First-principles data

## gaseous MoO2Cl(NEtMe), name: chloro(ethylmethylamido)dioxomolybdenum
ωB97X-D3(BJ) results
zero-point energy: 3.261 eV

## gaseous Ga(NEt2)2, name: bis(diethylamido)gallium
ωB97X-D3(BJ) results
zero-point energy: 7.578 eV

## gaseous SiF2Br2⁻, doublet, anion of: dibromodifluorosilane
ωB97X-D3(BJ) results
zero-point energy: 0.195 eV
lowest harmonic wavenumber: 91 cm-1
highest harmonic wavenumber: 846 cm-1

## gaseous SnCl3(OAc), name: (acetato)trichlorotin
ωB97X-D3(BJ) results
zero-point energy: 1.521 eV

## gaseous In(OSiH3)⁺, doublet, cation of: (siloxo)indium
ωB97X-D3(BJ) results
zero-point energy: 0.770 eV
lowest harmonic wavenumber: 54 cm-1
highest harmonic wavenumber: 2297 cm-1

## gaseous BF2Cl⁻, doublet, anion of: chlorodifluoroborane
ωB97X-D3(BJ) results
remark: the ion is at best metastable
zero-point energy: 0.232 eV

## gaseous InMe2(NC4H8)⁺, doublet, cation of: dimethyl(pyrrolidino)indium
ωB97X-D3(BJ) results
zero-point energy: 5.175 eV

## gaseous AlCl2(OPh), name: dichloro(phenoxo)aluminium
ωB97X-D3(BJ) results
zero-point energy: 2.710 eV

## gaseous RhHF2⁺, quartet, cation of: difluorohydridorhodium
ωB97X-D3(BJ) results
zero-point energy: 0.295 eV

## gaseous CoI(CO)3, name: tricarbonyliodocobalt
ωB97X-D3(BJ) results
remark: a ground state's spin is unsure
zero-point energy: 0.647 eV
lowest harmonic wavenumber: 38 cm-1
highest harmonic wavenumber: 2240 cm-1

## gaseous Ru(NH2)2⁻, quartet, anion of: diamidoruthenium
ωB97X-D3(BJ) results
remark: a structure keeps a stray imaginary mode
zero-point energy: 1.246 eV
highest harmonic wavenumber: 3656 cm-1

## gaseous Si(CF3)F⁺, doublet, cation of: fluoro(trifluoromethyl)silicon
ωB97X-D3(BJ) results
zero-point energy: 0.445 eV
lowest harmonic wavenumber: 39 cm-1
highest harmonic wavenumber: 1358 cm-1